First-principles data

HSE03 predicts that Ti12CO3N2 [Cmm2] (under 10 GPa) has a density of states N(E) averaged over approximately EF ± 0.4 eV of 0.401 states/eV per atom. DFT (LDA) gives Na2BeGeP2 [P3m1] a volume per atom of 18.7 Å³ per atom. DFT-PBEsol predicts that Na2FeBr4 [Cmmm] (spins 120° spiral) has a magnetic moment of 0.00 Bohr magnetons per atom. PBE0 predicts that NaGaCl3Br [Cm] has a computed direct band gap of 6.090 eV.